At the vdW-DF3-opt1 level, ordered Si0.5Ge0.5O2 (Cm) (remark: doubtful: it includes the strain energy of another functional's geometry) shows a mixing energy relative to SiO2 and GeO2 in the I-4 structure of 11.02 meV/atom.